Hf2TiRu (No. 123) (-0.75% (001) biaxial strain) was studied in TPSS, where its electronic density of states near the Fermi level (within about 0.2 eV) equals 1.239 states/eV per atom, its average v_F equals 2.989 10⁵ m/s, its strain energy equals 1.716 meV/atom and its avg. in-plane stress (+ = tension) equals -1.704 GPa.

Y2Fe2In (No. 65) (-1.6% (010) biaxial strain) was studied in SevenNet-l3i5 (machine-learned potential), where its atomic volume equals 21 A^3/atom.

Within rev-vdW-DF2, ordered GeSe0.5Te0.5 (No. 31) is found to have an atomic volume of 26 A^3/atom.

CdAs2 (No. 98) (+1% (110) biaxial strain) was studied in PBEsol, where its threshold energy for strong absorption (10 per micrometer) equals 1.523 eV, its 589 nm reflectivity equals 50.91 %, its refractive index n (λ = 589 nm) equals 5.228, its optical constant k at λ = 589 nm equals 1.954, its refractive index n (λ = 193 nm) equals 1.117 and its optical constant k at λ = 193 nm equals 2.241.

Cu2Al9 (No. 14) (under +6.75% shear between [010] and [100]) was studied in PET-OMat-S (machine-learned potential), where its strain energy equals 6.624 meV/atom and its shear stress equals 1.955 GPa.

GeCl2Br2 (No. 15) (at 3 GPa) was studied in LDA, where its calculated bandgap energy equals 2.9 eV.

Within LDA, MnCoFe2 (P4/mmm) (+1.5% uniaxial strain along [001]) is found to have a local orbital moment on the most magnetic species of 0.057 μB, a strain energy of 0.573 meV/atom and a σ (uniaxial, tension positive) of 1.499 GPa.

MgLa2SiO6 (No. 148) was studied in SevenNet-0 (machine-learned potential), where its G_H equals 55.10 GPa, its E_VRH equals 149.3 GPa, its elastic tensor component C11 equals 253.7 GPa, its elastic tensor component C12 equals 152.8 GPa, its elastic tensor component C13 equals 106.0 GPa and its elastic tensor component C33 equals 312.5 GPa.

MoGe2 (No. 180) (cell parameters taken from TaGe2) was studied in r2SCAN, where its calculated bandgap energy equals 0.0 eV. As measured, unstrained MoGe2 (phase not stated) has a band gap of 0 eV (metallic, no gap).

Within LDA, ordered W0.5Mo0.5Pd2 (No. 123) is found to have an electronic density of states near the Fermi level (within about 0.2 eV) of 0.731 states/eV per atom.

La2MnZnAs2S2 (P-4m2) (+1% biaxial strain in the (100) plane, other dimensions held) was studied in MVS, where its net spin moment equals 0.0 μ_B/atom.

Ni2AgIn2 (No. 156) was studied in PET-OMat-S (machine-learned potential), where its atomic volume equals 18 A^3/atom.